Calculated properties

| crystal | symmetry | system | method | remark | HSE06 hole injection barrier from InP [eV] |
|---|---|---|---|---|---|
| PbBi6O4(PO4)4 | P-1 | (001) surface, against: InP | band alignment (HSE06, as a correction to r²SCAN) | about 0.9 eV less on a face of like energy | 1.70 |